Calculated properties

Ga-on-Si substitution near the SiO2/polar Al0.25Ga0.75N interfaces, a-SiO2, 3.7 Å from interface 1 on metal-polar Al0.25Ga0.75N(0001), site with 4 O neighbours by HISS (remark: one site in one model; shallow levels aren't counted) → stable charge across the gap of Al0.25Ga0.75N -1 e
Ga_Al defect near the Al2O3-on-Al0.25Ga0.75N(0001) interface, a-Al2O3/Al0.25Ga0.75N(0001) Ga-face, interface 1, 2.8 Å into the a-Al2O3, site bonded to 6 O by HISS (remark: one site in one model; shallow levels aren't counted) → stable charge across the gap of Al0.25Ga0.75N 0.00 e